When orthorhombic As1 Cu1 Ga2 Se2 (space group Cmc21, orthorhombic) is calculated with r2SCAN, the formation enthalpy is -0.4 eV/atom.

We ran SCAN on orthorhombic C4 K3 O4 Rb1 (space group Amm2, orthorhombic) (remark: doubtful: it includes the strain energy of another functional's geometry) and found that its formation enthalpy is -1.0 eV/atom.

When monoclinic Cu1 Ir1 O5 Sr1 (space group C2/c, monoclinic) is calculated with HSE06 (remark: doubtful: it includes the strain energy of another functional's geometry), the formation enthalpy is -1.1 eV/atom.

When La6AgGa (space group I4/mmm) is calculated with PBEsol, the formation enthalpy is -0.2 eV/atom.

When monoclinic Hf5 N5 Ti1 (space group C2/m, monoclinic) is calculated with r2SCAN, the formation enthalpy is -1.7 eV/atom.

When rhombohedral Al9 Co2 Ni4 (space group R3, rhombohedral) is calculated with TPSS (remark: doubtful: it includes the strain energy of another functional's geometry), the formation enthalpy is -0.5 eV/atom.

When orthorhombic Cl5 Cs1 F1 Tc1 Tl1 (space group Imm2, orthorhombic) is calculated with r2SCAN, the formation enthalpy is -1.4 eV/atom.

We ran vdW-DF-cx on Pt2AuAg3 (space group P-3m1) (remark: doubtful: it includes the strain energy of another functional's geometry) and found that its formation enthalpy is 0.0 eV/atom.

When orthorhombic Se1 Sr4 Te3 (space group Cmmm, orthorhombic) is calculated with LAK, the formation enthalpy is -2.0 eV/atom.

When Sr2VInAl2S8 (space group P-42m) is calculated with PET-OMat-S (machine-learned potential), the formation enthalpy is -1.3 eV/atom.

We ran r²SCAN+SOC on cubic Al2 C1 Ta3 (space group P4132, cubic) and found that its formation enthalpy is -0.6 eV/atom.

When Sc2ZnN (space group Cmcm) is calculated with optB88-vdW (remark: doubtful: it includes the strain energy of another functional's geometry), the formation enthalpy is -1.4 eV/atom.

When tetragonal In1 Rh8 (space group I4/mmm, tetragonal) is calculated with r²SCAN+rVV10 (remark: doubtful: it includes the strain energy of another functional's geometry), the formation enthalpy is 0.0 eV/atom.

We ran PET-MAD-S 1.6+D3(BJ) (machine-learned potential) on trigonal Bi2 Cs1 Na5 (space group P3m1, trigonal) and found that its formation enthalpy is -0.5 eV/atom.

We ran r²SCAN+SOC on monoclinic Bi1 Ge1 Sc2 Te2 Y2 (space group P2/m, monoclinic) and found that its formation enthalpy is -1.2 eV/atom.

We ran SevenNet-0 (machine-learned potential) on bixbyite In2O3 (space group Ia-3, cubic) and found that its formation enthalpy is -1.6 eV/atom. When it is measured, the formation enthalpy is -925.79 kJ/mol (cubic, 298.15 K).

We ran r2SCAN on tetragonal Al6 Ni2 Pt3 Rh1 (space group I4mm, tetragonal) and found that its formation enthalpy is -0.9 eV/atom.

We ran r²SCAN+SOC on Ag5Cu4 (space group Fmm2) (remark: doubtful: it includes the strain energy of another functional's geometry) and found that its formation enthalpy is 0.1 eV/atom.

We ran r²SCAN+D3(BJ) on Hf2S2SeTe (space group Pm) and found that its formation enthalpy is -1.6 eV/atom.

When K2TeBr4 (space group I4/mmm) is calculated with PET-MAD-S 1.6 (machine-learned potential), the formation enthalpy is -1.4 eV/atom.

When orthorhombic Co4 Ge1 Si1 Sn2 Zn4 (space group Imm2, orthorhombic) is calculated with MS-B86bl (remark: doubtful: it includes the strain energy of another functional's geometry), the formation enthalpy is -0.1 eV/atom.

We ran PBEsol on tetragonal Mo10 Nb1 Ta1 W4 (space group P4/mmm, tetragonal) and found that its formation enthalpy is -0.1 eV/atom.

When tetragonal As2 La1 Ni1 Ru1 (space group P4/nmm, tetragonal) is calculated with PET-OMat-S (machine-learned potential), the formation enthalpy is -0.8 eV/atom.

We ran LDA on a two-dimensional (2D) nanosheet of triclinic Bi4 S2 Sb2 Te7 (space group P1, triclinic) (1-layer) (remark: doubtful: it includes the strain energy of another functional's geometry) and found that its formation enthalpy is -0.1 eV/atom.

When orthorhombic O4 Si1 Zr1 (space group Pmn21, orthorhombic) is calculated with SevenNet-0 (machine-learned potential), the formation enthalpy is -2.7 eV/atom. When O4 Si1 Zr1 (zircon, I41/amd) is measured, the formation enthalpy is -2031.5 kJ/mol (298 K).

We ran PBEsol on orthorhombic In1 Ti4 (space group Immm, orthorhombic) and found that its formation enthalpy is -0.1 eV/atom.

We ran PBEsol on tetragonal I2 La2 O8 Sb1 Y3 (space group I4mm, tetragonal) and found that its formation enthalpy is -3.0 eV/atom.

We ran r2SCAN on tetragonal Al2 Pd5 Pt1 (space group I4/mmm, tetragonal) and found that its formation enthalpy is -0.6 eV/atom.

When Cr2Co3Ir3 (space group Fmmm) is calculated with PBEsol (remark: doubtful), the formation enthalpy is -0.1 eV/atom.

When trigonal Ga2 Pd2 Y1 Zn1 (space group P-3m1, trigonal) is calculated with HSE06 (remark: doubtful: it includes the strain energy of another functional's geometry), the formation enthalpy is -0.8 eV/atom.

When LiFePb2O6 (space group R3) is calculated with SCAN (remark: doubtful: it includes the strain energy of another functional's geometry), the formation enthalpy is -1.3 eV/atom.

When monoclinic Al6 P5 Sb1 (space group C2, monoclinic) is calculated with PBEsol, the formation enthalpy is -0.5 eV/atom.